{"compound": "bare Co(0001) versus amorphous SiO2 with 4.1 OH per nm²", "system": "initial uptake of tetrakis(dimethylamido)titanium with no inhibitor, precursor at 10 Pa", "method": "transition-state theory on rev-vdW-DF2//r2SCAN+rVV10 (no better than guessing on published processes)", "remark": "this method missed its lab check on sticking probabilities; first steps on ideal surfaces, not a film's selectivity; one patch of a glass that a learned potential made; the slab has a lower form; this approach missed its lab check on selectivity; uptake on Co(0001) may be too high; uptake on SiO2 may be too high", "log10 of the uptake rate on Co(0001) over that on SiO2 (150 °C)": 0.0, "log10 of the uptake rate on Co(0001) over that on SiO2 (250 °C)": 0.4, "log10 of the uptake rate on Co(0001) over that on SiO2 (350 °C)": 1.8}